Within HSE06, InNi9Sb2 (P-3m1, no. 164) is found to have a ΔH_f of -0.14 eV per atom. Within rVV10, Sc3HF2Br3I3 (Cm) is found to have a cell volume per atom of 23.0 Å^3/atom. Within PBEsol, V2LuYO8 (I-4m2, no. 119) is found to have a ΔH_f of -3.07 eV per atom. Al4NP2Bi (Pmm2, no. 25) (in the Ga4NP2Bi lattice) was studied in PBEsol (remark: without LO-TO splitting), where its highest Γ-point phonon frequency equals 472 cm^-1. GeSi2 (I41/amd, no. 141) (under uniaxial strain of +1% in the [100] direction) was studied in PET-OMat-S (machine-learned potential), where its average lattice thermal conductivity at room temperature equals 60.67 W/(m·K), its in-plane (⊥ c) lattice thermal conductivity at room temperature equals 71.16 W/(m·K), its c-axis lattice thermal conductivity at room temperature equals 39.69 W/(m·K) and its average lattice thermal conductivity of the isotopically pure crystal at room temperature equals 70.10 W/(m·K). ordered In0.25Ga0.75P (Pm, no. 6) (at a pressure of 1.5 GPa) was studied in r2SCAN, where its cell volume per atom equals 21.2 Å^3/atom. K2RbCsOI2 (I4mm, no. 107) was studied in PBEsol, where its elastic stiffness coefficient c33 equals 22.43 GPa, its elastic stiffness coefficient c44 equals 2.20 GPa and its Poisson's ratio (Voigt–Reuss–Hill average) equals 0.308. In the lab, In0.5Ga0.5As (alloy, F-43m) shows a band gap of 0.75 eV. CuAu-type In0.5Ga0.5As was studied in PBEsol, where its calculated band gap equals 0.00 eV.